Simulation summary

compound & case & method & remark & relaxation contribution to the Zn 2p3/2 chemical shift with respect to the substrate peak [eV] \\
\hline
ZnO(0001) (wurtzite, hydroxylated, 5.6 bridging OH/nm²) & surface Zn atom (bonded to 3 O, and to Cl of the adsorbate; 1.4 Å below the adsorbate-free surface's top heavy atom) beside intact adsorbed MoO2Cl2, coverage 0.92 × 10¹⁴ cm⁻² & r2SCAN ΔSCF on r2SCAN+rVV10 geometries & its lab check passed, but had no case like this; the slab has an unscreened polarization field; partly dissociated, with a bond stretched by over 18%; a bond of the surface opens & 0.00 \\